First-principles data

r2SCAN meta-GGA gives Ti substituting for Co at the Σ5 (310)[001] symmetric tilt grain boundary in fluorite CoSi2 (one solute per 0.89 nm² of boundary area) (remark: not checked against measurements; a lower, rearranged form isn't counted; the solute relaxes over 1 Å off that site) a segregation energy from its most stable form, off the lattice sites beside an empty Co site, in bulk CoSi2 (negative if bound) (most stable site) of -1.92 eV.